Computed values

crystal  space group  case  theory  remark  result
cubic diamond (C)  -  beryllium-vacancy pair (BeC–VC), charge +1, spin 1/2, about Cs symmetry, nucleus: C with 4 C at 1.53 to 1.56 Å, 5.97 Å from the atom with the most spin, mean of 2 alike  r2SCAN on HSE06 geometries  may not be the lowest state of this charge; in a test radical the isotropic part was over 25% off the all-electron value  ¹³C Fermi contact term a 15.5 MHz; b(¹³C) (where A∥ = a + 2b) 2.58 MHz
4H-SiC  P63mc  Pt on Si's site, 4H polytype, charge 0, spin 1, on the hexagonal site of Si, about Cs symmetry, nucleus: C with 3 Si at 1.85 to 1.90 Å and 1 Pt at 2.03 Å, 2.03 Å from the atom with the most spin, mean of 2 alike  PBEsol on HSE06 geometries  the ground state is unsure  ¹³C Fermi contact term a 2.32 MHz; b(¹³C) (where A∥ = a + 2b) 4.19 MHz; N↑ − N↓ in the atom's Voronoi cell 0.136 electrons